## WMo₃S₈ in Pmm2
r²SCAN results
theoretical energy gap: 1.01 eV

## RhAl in P3m1
r²SCAN results
bulk modulus B_0: 159 GPa

## AlB5P6 in Cm, -1.6% uniaxial strain along [100]
GFN1-xTB (tight binding) results
cell volume per atom: 13.3 Å³ per atom

## SnGeSi₂O₈ in Cmmm
SCAN results
directionally averaged hole effective mass (harmonic mean): 1.387 m0